{"formula": "ZrPuNa2Te4", "sg": "P2/m", "xc": "r2SCAN+rVV10", "magnitude of the spin contribution to the plutonium magnetic moment in the presence of SOC [μ_B]": 4.85, "magnitude of the spin contribution to the zirconium magnetic moment in the presence of SOC [μ_B]": 0.51}
{"formula": "MoK6Br12", "sg": "R-3", "xc": "r2SCAN+rVV10", "average atomic basin volume of potassium from Bader analysis [Å³]": 22.3, "average atomic basin volume of molybdenum from Bader analysis [Å³]": 12.6, "average atomic basin volume of bromine from Bader analysis [Å³]": 42.1}